Computed values

Ag9In4 [P-43m] was studied in r2SCAN, where its DOS(E_F) equals 0.16 per eV per atom.